1. a-WO3 with 4.1 OH/nm² (W native oxide model), reaction O-H* + MoCl5 → O-MoCl4* + HCl at a full inhibitor layer of butylphosphonic acid (bound by BuPO3H2 + OH* → PC4H10O3* + H2O; 1.4 per nm²), less one molecule per cell,, supercell area 1.46 nm², p_gas = 10 Pa: transition-state theory on optB88-vdW//r2SCAN+rVV10 (remark: not checked against measurements; one patch of a glass that a learned potential made; with estimated vibrations) log10 of the net turnover frequency in s⁻¹ at 250 °C, neglecting competing reactions 3.8, log10 of the net turnover frequency in s⁻¹ at 400 °C, neglecting competing reactions 2.9, log10 of the net turnover frequency in s⁻¹ at 550 °C, neglecting competing reactions 2.2
2. a-Ga-Zn-O (cation ratio Ga:Zn = 5:1), O atom (of a hydroxyl; neighbours Ga at 1.92 Å (which has 4 O), Ga at 2.17 Å (4 O); H at 0.974 Å; 0.97 Å from the defect) at interstitial H (charge -1; as a hydroxyl; nearest metals Ga at 2.3 Å, Zn at 2.4 Å, Ga at 2.5 Å, Ga at 2.6 Å and Ga at 2.7 Å): LAK ΔSCF on r2SCAN geometries (remark: a learned potential made the glass; metals trap two of the electrons, and in HSE06 such forms are almost never as stable as charge +1; includes a lasting rearrangement of the glass; without the cell's charged background, about 0.2 eV higher per unit of positive charge) O 1s chemical shift in binding energy, referenced to the average of all O sites in the defect-free film 1.71 eV
3. HfF4(100) slab, reaction HfH2* + F* + H2(g) → HfH3* + HF(g) at a top Hf atom (originally bonded to 6 F), simulation cell with a 1.52 nm² cross-section parallel to the surface: ωB97M-V//r2SCAN+rVV10 (remark: not checked against measurements) ligand-uptake reaction energy 2.17 eV
4. indium gallium zinc oxide (InGaZnO4) in P2/m, defect pair of Hf incorporated on the In sublattice and a vacant In site, cation-ordered supercell, global-minimum configuration found per charge state: DD-r2SCAN (remark: not checked against measurements) V_rel (q = -1, E_F = VBM) 0.9 Å^3, V_rel (q = -1, E_F = CBM) -2.8 Å^3
5. MoSi2 in I4/mmm, free-standing 0.78 nm thick (001) film, 6 atomic layers, both faces Si-terminated and cut 1.29 Å above the next Mo layer, with 9.7 Cl atoms/nm² adsorbed in an ordered layer on the top face, 300 K, current along [110]: r2SCAN meta-GGA (remark: not checked against measurements; the adsorbed atoms are so close that they probably repel and overlap) G_ball/W (ΔE_F = -0.2 eV) 4.78 G₀/nm, G_ball/W (ΔE_F = -0.1 eV) 4.71 G₀/nm, G_ball/W (ΔE_F = +0.1 eV) 6.16 G₀/nm, G_ball/W (ΔE_F = +0.2 eV) 6.45 G₀/nm
6. the gas-phase dissociative ionization e⁻ + CF3SO3H → SO2(OH) + CF3⁺ + 2 e⁻, parent molecule: trifluoromethanesulfonic acid: PBE0-D3(BJ)//ωB97X-D3(BJ) (remark: not checked against measurements) 0 K thermochemical threshold energy 11.80 eV
7. wurtzite aluminium nitride in P6_3mc, defect pair of Y incorporated on the Al sublattice and a vacant Al site, μ_tot(q = -2) = 1 μB, μ_tot(q = -3) = 0 μB, q = -2 in a metastable atomic configuration: r2SCAN meta-GGA (remark: such values missed their lab check) emission bandwidth at 0 K for electron capture by a center of charge -2 0.43 eV
8. α-quartz silicon(IV) oxide, defect pair of Mg incorporated on the Si sublattice and Sn incorporated on the Si sublattice, net spin moment: 0 μB for charge 0, 1 μB for charge -1: DD-r2SCAN (remark: it has rearranged away from the named sites; a lower electronic state was found; such values missed their lab check) vertical emission energy for radiative electron capture at charge state 0 1.44 eV, Franck-Condon photoionization energy for hole release from charge 0 9.14 eV